{"compound": "(101)-oriented α-cristobalite SiO2 with a single-silanol surface concentration of 4.9 × 10¹⁴ cm⁻²", "system": "O atom (in Cl4HOSi2; bonded to H and Si; accepting an H bond from O, donating an H bond to O) of the adsorbed product of the step O-Si(SiCl3)Cl2* + H2O → O-Si(SiCl3)Cl(OH)* + HCl (earlier: Si2Cl6 binds at O-H and loses Cl as HCl; SiCl3 = trichlorosilyl), adsorbate coverage of 0.61 per nm²", "method": "HSE06 ΔSCF on r2SCAN+rVV10 geometries", "remark": "not checked against measurements; the product may have lower forms", "EB(O 1s) − EB(O 1s of O bonded to 2 H in gas-phase H2O) [eV]": -1.43}